- Σ = 13 (320)[001] symmetrical tilt grain boundary decorated with carbon in face-centred cubic Cu, interstitial segregant, 4.34 atoms/nm² of boundary: PBEsol + Landauer transport (remark: the same calculation in r2SCAN missed its lab check on pure metals' clean boundaries; may not be converged) solute-induced increase in specific grain boundary resistance 0.51 fΩ m², Sharvin-corrected specific resistance 0.626 fΩ m², mean probability of electron backscattering at the interface 42.2 %, area-normalized Landauer conductance 0.6745 ×10¹⁵ S/m²